Simulation summary

With r²SCAN+SOC, we obtain for hole carriers in ZrAl3-type Pd3In [I4/mmm] (remark: The undoped crystal's own electrons and holes change the coefficient by 10 μV/K or more up to 10²¹ per cm³ at 300 K, up to 10²¹ at 600 K and up to 10²¹ at 900 K, and the second set's often at heavier doping and lower temperature too. Those values, of which some even have their sign reversed, hang on the overlap, and on giving electrons and holes the same relaxation time) a thermopower at 600 K for a doping level of 1e+18 cm⁻³ of 0 μV/K, a thermopower at 600 K for a doping level of 1e+19 cm⁻³ of 0 μV/K, a thermopower at 600 K for a doping level of 1e+20 cm⁻³ of 0 μV/K and a thermopower at 600 K for a doping level of 1e+21 cm⁻³ of -3 μV/K.